DFT results

* SrZr₂Ga₂O (space group Pmmn): r²SCAN density 6.26 g/cm³, energy above competing phases 79 meV/atom, cohesive energy 5.01 eV/atom, states at Fermi level 0.49 per eV per atom
* BaCuAl(1 1 0) (space group P2₁3): r²SCAN work function 2.29 eV
* HfZn(0001) (space group R3̄m): r²SCAN surface energy 1.80 J/m²
* Ni5Rh2Ga (space group P4/mmm), element: Rh: r²SCAN surface energy of the lowest termination of the easiest face 1.64 J/m², work function of the lowest termination of the easiest face 4.90 eV, share of Rh in the easiest face as seen from above 49 %
* Ti₅Al₃N₃ (space group P3m1): r2SCAN+rVV10 volume 12.7 Å³ per atom
* Cd2Zn2PSe2Br (space group P1): r2SCAN+rVV10 volume 25.5 Å³ per atom
* Cs₂ScCuP₂ (space group P4̄m2): r2SCAN+rVV10 volume 27.0 Å³ per atom
* SrLa₂Te₄ (space group I4̄2d): r2SCAN+rVV10 formation energy -1.93 eV per atom